First-principles data

compound, symmetry, system, functional, remark, result
Cd2ZnSeTe2, Imm2, -, PBEsol, -, V/N 29.7 Å3/atom
SnGeSi4, Imm2, "neutral Si vacancy (next to 2 Ge and 2 Si), 30 atoms/cell", PBE, -, calculated energy separation between the highest filled and lowest empty states 0.000 eV
ilmenite MgSnO3 (11-20), -, 10.5 Å thin film, PBE+D3, doubtful: it includes the strain energy of another functional's geometry, E_surf 1.92 J/m²
Sc2AlN3, Cmc21, -, PBEsol, -, minimum optical phonon frequency ω_min at the Γ point (imaginary modes negative) 214.6 cm-1
Al3In3Ga2P2As6, Pm, -, r²SCAN, -, orientationally averaged effective hole mass (harmonic average) 0.204 mₑ
Li2CaSi, P4/mmm, -, PBEsol+D3(BJ), doubtful, electronic DOS in a window of about ±0.2 eV centered on the Fermi energy 0.673 states/eV per atom
MoSTe, P63mc, "two-dimensional structure, 3 monolayers", r²SCAN+D3(BJ), -, cleavage energy E_cl 0.70 J/m²
RbO3Br (11-20), R3m, 12.3 Å thin film, r²SCAN, -, E_surf 0.22 J/m²